DFT results

BaRu2O8 [C2/m], (22-1) surface by r2SCAN => WF 6.05 eV
CoNiCu2 [P-6m2], double counting: fixed, bands: pbesol, kelvin: 600 by PBEsol+DMFT at 600 K with a fixed double counting, paramagnetic, with an assumed rate for phonons => paramagnetic-state electrical resistivity at 600 K from dynamical mean-field theory 47 μΩ cm